First-principles data

formula	symmetry	case	method	remark	result
isolated neutral Ar–Ta diatomic system	-	lowest electronic state found, spin-unrestricted	scalar-relativistic CCSD(T)	unlike r2SCAN's	net number of unpaired spins (2.2 Å apart) 3
bare Cu(111)	-	C atom (in C3H7Cl2Si; bonded to 2 H and 2 C) of reacted Si(nPr)Cl3 (split into C3H7Cl2Si (on Cu) and Cl (on Cu)), coverage 1.14 per nm²	r2SCAN ΔSCF on r2SCAN+rVV10 geometries	not checked against measurements; other products may be lower	core-level C 1s binding-energy shift (relative to C bonded to 2 H and 2 C in gaseous Si(nPr)Cl3, after adding the adsorbate-free surface's work function) -1.85 eV; initial-state part of the C 1s shift (relative to C bonded to 2 H and 2 C in gaseous Si(nPr)Cl3, after adding the adsorbate-free surface's work function) 0.22 eV; final-state (screening) part of the C 1s shift (relative to C bonded to 2 H and 2 C in gaseous Si(nPr)Cl3, after adding the adsorbate-free surface's work function) -2.07 eV
La-substituted Si site in an a-SiO₂ stack with TaN(001) electrodes on both sides and 4.0 more O per square nanometre	-	3.7 Å from the electrode's outer plane at interface 1, in the amorphous SiO2, at a site bonded to 4 O, 8.0×10¹³ per cm²	PBEsol	one site in one model; includes another atom's leaving its site; not checked against measurements	formation energy at the electrode's Fermi level (against double hcp La and Si) -2.45 eV
uncovered (110) face of molybdenum	-	surface Mo atom (bonded to 10 Mo, and to Al of the adsorbate; level with the adsorbate-free surface's top heavy atom; one of 3 alike) beside reacted AlHMe2 (split into CH3Al (on Mo), H (on Mo) and CH3 (on Mo)), coverage 0.89 per nm²	r2SCAN on r2SCAN+rVV10 geometries	other products may be lower	Bader charge of Mo (ground state) -0.33 e; Bader charge of Mo (with the core hole, counting its charge) -0.79 e; range of the initial-state Mo 3d5/2 shifts over the like atoms (highest less lowest) 0.26 eV
glassy Ga₂O₃	-	O atom (neighbours Ga at 1.78 Å (which has 4 O), Ga at 1.78 Å (4 O); 3.63 Å from the defect) at an O vacancy (charge 0; the missing O was bonded to 3 Ga; nearest metals Ga at 1.3 Å, Ga at 1.7 Å, Ga at 2.4 Å, Ga at 3.3 Å and Ga at 3.7 Å), 1 eV broadening, energy scale calibrated to ZnO's measured peak	r2SCAN with a full core hole	such values missed their lab check; a learned potential made the glass	onset of the O K-edge absorption (where the cross-section reaches 0.25 Mb) 531.52 eV; centroid of the O K-edge absorption (over 528 to 548 eV) 538.74 eV; peak energy of the O K-edge absorption (1st of 4 peaks) 533.3 eV; peak energy of the O K-edge absorption (2nd of 4 peaks) 535.9 eV; peak energy of the O K-edge absorption (3rd of 4 peaks) 539.4 eV; peak energy of the O K-edge absorption (4th of 4 peaks) 543.7 eV
the gas-phase ion-pair formation e⁻ + SbO2Cl → SbOCl⁺ + O⁻ + e⁻	-	-	B2GP-PLYP-D3(BJ)//ωB97X-D3(BJ)	not checked against measurements	thermochemical threshold energy at 0 K 10.90 eV
ScNiGe	Pnma, orthorhombic	r2SCAN structure, axes b < a < c	r2SCAN + Boltzmann transport with a constant relaxation time	this method missed its lab check on Hall coefficients for a constant mean free path; so anisotropic that a polycrystal's value can lie far from the mean	ordinary weak-field Hall coefficient at 295 K (negative if electron-like) (field along a) 6.11 ×10⁻¹⁰ m³/C; ordinary weak-field Hall coefficient at 295 K (negative if electron-like) (field along b) 1.57 ×10⁻¹⁰ m³/C; ordinary weak-field Hall coefficient at 295 K (negative if electron-like) (field along c) 2.20 ×10⁻¹⁰ m³/C; ordinary weak-field Hall coefficient at 295 K (negative if electron-like) (averaged over directions) 3.29 ×10⁻¹⁰ m³/C
Si-I	-	Pt–B defect pair (Pt_Si–B_Si), charge 0, Cs but nearly C3v symmetry	RPBE at r2SCAN's lattice	-	mean distance from B to 3 Si neighbours (for the defect's B, 64-site cell, one k-point) 2.079 Å
electron-attachment-induced cleavage of vapor-phase CF₃SF₅ into neutral SF₅CF₂ and the atomic fluorine anion	-	parent molecule: trifluoromethylsulfur pentafluoride	B2GP-PLYP-D3(BJ)//ωB97X-D3(BJ)	not checked against measurements	thermochemical threshold energy at 0 K 1.76 eV
a-GaZnO (Ga:Zn = 1:2)	-	H atom (of a hydroxyl; nearest O at 0.971 and 2.26 Å; its O has Zn at 2.02 Å (which has 4 O), Zn at 2.05 Å (5 O)) at an O vacancy holding two H (charge +2; as one H on metal and a hydroxyl; the missing O was bonded to 1 Ga and 3 Zn; nearest metals Ga at 1.9 Å, Zn at 1.9 Å, Zn at 2.1 Å, Zn at 2.8 Å and Zn at 3.3 Å)	r2SCAN	such values missed their lab check, which had only other elements; a learned potential made the glass	quadrupole coupling C_Q of ²H 0.286 MHz; field-gradient asymmetry η 0.01
hydrogen-passivated germanium (001) surface with 2×1 periodicity	-	reaction Sn (second layer) + Ge (top layer) → Sn (top layer) + Ge (second layer) (direct exchange between the top two layers; the two bonded atoms swap places directly, with no adatom or vacancy to help), 2.56 nm² cell	HSE06-D3(BJ)//r2SCAN+rVV10 with a ωB97M-V cluster correction	not checked against measurements	reaction energy 0.05 eV
BN	F-43m	interstitial C, charge +1, 1 unpaired electron, no free-carrier scattering, 1e20 defects/cm³	r2SCAN + T-matrix and Boltzmann transport	this method missed its lab check on dopants that give free carriers; the defect's scattering is probably a little low; leaves out scattering by the defect's spin or reorientation	mean phonon-defect scattering rate (3 THz) 0.31 ns⁻¹; mean phonon-defect scattering rate (4 THz) 1.1 ns⁻¹; mean phonon-defect scattering rate (6 THz) 8.0 ns⁻¹; mean phonon-defect scattering rate (8 THz) 45 ns⁻¹; mean phonon-defect scattering rate (12 THz) 210 ns⁻¹; mean phonon-defect scattering rate (16 THz) 150 ns⁻¹